| compound | symmetry | method | bulk modulus B [GPa] |
|---|---|---|---|
| orthorhombic InAlPAs | P222_1 | PET-OMAD-S (machine-learned potential) | 66 |
| LiMgPdSn-type TiFeCoAl | - | r²SCAN | 207 |
| tetragonal BaAu2In2 | I4/mmm | HSE12s | 54 |
| Y2HfZrN2O4 | C2 | PBEsol | 178 |
| tetragonal K2SeCl4 | I4/mmm | PBEsol | 13 |
| Nb3Mo3RuCu | Pmm2 | PET-OMat-S (machine-learned potential) | 204 |
| monoclinic MgRuO4 | P2/c | MACE-MPA-0 (machine-learned potential) | 114 |
| monoclinic CdHgZnSe3 | Cm | PBEsol | 54 |
| tetragonal NiPdIn4 | P4/mmm | PBEsol | 93 |
| Rb2AgF5 | P4/mmm | SevenNet-l3i5 (machine-learned potential) | 17 |
| MgSn2Se2Te | P3m1 | PET-OMAD-S (machine-learned potential) | 49 |
| monoclinic Hg2C2P3N | P2_1 | rVV10 | 16 |
| tetragonal Nb3W2V | P4/mmm | SevenNet-0 (machine-learned potential) | 226 |
| orthorhombic CsMgAuSe2 | Cmme | PET-OMat-S (machine-learned potential) | 17 |
| Ca2PtGaN | P4/mmm | PBEsol | 76 |
| triclinic Mg4Zn4Se3S5 | P1 | HSE06 | 62 |